DFT results

Compound	System	Theory	Remark	Result
Mg-substituted polar orthorhombic Hf₀.₅Zr₀.₅O₂ with Mg on 6.25% of cation sites and 3.12% of the O sites vacant to compensate it	stress-free, one Hf₁₅Zr₁₅Mg₂O₆₂ SQS, homogeneous ferroelectric reversal, oxygen shifting across the cation planes via the Pbcm phase	r²SCAN	not checked against measurements	activation barrier for ferroelectric switching 166.5 meV per formula unit; energy difference between the reversed and initial states at fixed dopant positions 18.8 meV per formula unit; ferroelectric polarization Ps along c, half of the total reversal 2P_s 70.0 μC/cm²
*MoH₂ + *H → *MoH + *H₂ on MoSi₂(10-11) (hexagonal, Si-terminated)	-	RPBE//rev-vdW-DF2	this method puts whole depositions too far uphill; the surface itself rearranges; an adsorbed atom has sunk below the surface	reaction energy E_rxn, non-interacting separate adsorbates 0.50 eV
uncovered TiN(100) compared with amorphous SiO₂ having an OH density of 4.1 nm⁻²	initial uptake of tricarbonyl(trimethylenemethane)ruthenium after the inhibitor butyl(dimethylamino)dimethylsilane (100 Pa; a full layer wherever it stays), precursor pressure of 10 Pa	transition-state theory on optB88-vdW//r2SCAN+rVV10 (no better than guessing on published processes)	r2SCAN+rVV10 missed its lab check on sticking probabilities; first steps on ideal surfaces, not a film's selectivity; one patch of a glass that a learned potential made; the limits are for a further step that takes 1 s or no time; the reference surface relaxed to a lower form; the slab has a lower form; this approach missed its lab check on selectivity; uptake on SiO2 is rough	lower bound of log10 of the TiN(100)-to-SiO₂ uptake-rate ratio at 150 °C 13.4; lower bound of log10 of the TiN(100)-to-SiO₂ uptake-rate ratio at 250 °C 8.6; lower bound of log10 of the TiN(100)-to-SiO₂ uptake-rate ratio at 350 °C 5.3; upper bound of the log10 uptake-rate ratio of TiN(100) to SiO₂ at 150 °C 19.4; upper bound of the log10 uptake-rate ratio of TiN(100) to SiO₂ at 250 °C 18.6; upper bound of the log10 uptake-rate ratio of TiN(100) to SiO₂ at 350 °C 17.6
gas-phase ion-pair formation e⁻ + ZrMe(OMe) → ZrMe⁺ + OCH3⁻ + e⁻	-	PBE0-D3(BJ)//ωB97X-D3(BJ)	not checked against measurements; a ground state's spin is unsure	0 K thermochemical threshold energy 9.65 eV